First-principles data

clinopyroxene MgGeO3, substitutional Ni impurity at the Mg site (NiMg) (site 1 of 2), 1 of 8 replaced
functional: LDA+U
total magnetization of the cell: 2 μ_B
maximum spin magnetic moment on a single atom: 1.735 μ_B

AgOF(010) [C2/m, #12], 4.8 Å thick layer
functional: HISS
remark: doubtful: the cells may be in different spin or electronic states, so their differences needn't come from the stated change
computed bandgap energy: 1.00 eV

monoclinic BaBiO3 [C2/m, #12], substitutional Mn impurity at the Bi site (MnBi) (site 1 of 2), 1 of 6 replaced
functional: DFT (r2SCAN)
average DOS within approximately ±0.4 eV of the Fermi level: 0.115 states/eV per atom
spin polarisation of the electronic states near the Fermi level: -10.55 %
total magnetization of the cell: 3.363 μ_B
maximum spin magnetic moment on a single atom: 3.030 μ_B

ThTlTe2Br [P21/m], (010) surface, 8.9 Å film
functional: N12
conduction band minimum below the vacuum level: 3.56 eV

PtPdAgB [R3m]
functional: DFT (r2SCAN)
unit-cell parameter a: 3.134 Å
length of lattice vector c: 20.22 Å
D_calc: 12.17 g cm⁻³
average nearest-neighbor distance ⟨d_NN⟩: 2.305 Å
smallest interatomic separation: 2.090 Å

Ba2AuN [R3m], (11-20) surface, 6.0 Å film
functional: HISS
remark: doubtful: it includes the strain energy of another functional's geometry
specific surface energy: 0.48 J m⁻²

MgZrSe2 [P63/mmc], (11-20) surface, 9.3 Å film
functional: DFT (r2SCAN)
specific surface energy: 1.11 J m⁻²

SrMg5Zn2 intermetallic [Immm, #71], substitutional In impurity at the Mg site (InMg) (10-fold site), 1 of 15 replaced
functional: DFT (r2SCAN)
average DOS within approximately ±0.4 eV of the Fermi level: 0.439 states/eV per atom

L12 Cu3Zn(111), 4.2 Å thick layer
functional: LDA (VWN)
remark: doubtful: it includes the strain energy of another functional's geometry
specific surface energy: 1.61 J m⁻²

InBiS2 [C2/m], (010) surface, 7.4 Å film
functional: r2SCAN+SOC
remark: doubtful: it includes the strain energy of another functional's geometry
specific surface energy: 0.30 J m⁻²

gold chromium telluride (AuCrTe2) [R-3m, #166], (10-10) surface, 6.8 Å thick layer
functional: DFT-PBEsol
magnetic moment per atom: 0.79 μ_B/atom

RbAuSeS2 [C2/c]
functional: DFT (r2SCAN)
average volume per atom: 29.2 Å3/atom

PbVAsO6 [P312, #149]
functional: MGGAC
computed widest DOS gap near the Fermi level E_F: 0.540 eV
computed occupied-unoccupied gap: 0.540 eV

GeAsSe, substitutional Te impurity at the As site (TeAs) in a sheet, 1 of 12 replaced
functional: DFT-PBEsol
WF: 4.10 eV

CaNi2 intermetallic [P63/mmc, #194], neutral Ni antisite on the Ca site (NiCa), 36-atom host supercell
functional: DFT-PBEsol
mean radial displacement of the defect's first coordination shell (positive outward): -0.077 Å
largest displacement magnitude among host-lattice atoms: 0.239 Å

strontium silver copper phosphide (Sr2AgCu3P4) [P-4m2, #115], neutral native Ag interstitial (Ag_i), 30-atom host supercell, chemical potentials taken from the elemental phases
functional: MACE-MPA-0 (machine-learned potential)
formation enthalpy: 1.68 eV